Calculations on the reaction [C2H3O2]* + Hf(OiPr)4 → OiPr* + [C2H3O2]Hf(OiPr)3 (Hf(OiPr)4 = tetraisopropoxohafnium) at a full inhibitor layer of acetic acid (bound by AcOH + OH* → C2H3O2* + H2O; 3.4 per nm²) on amorphous SiO2 with 4.1 OH per nm² (1.45 nm² cell) with r2SCAN+rVV10 (remark: an unconfirmed saddle; one patch of a glass that a learned potential made; the slab has a lower form) yield a Bader charge of the reacting Si atom at the transition state of 3.32 e and a Bader charge of the reacting Hf atom at the transition state of 2.67 e.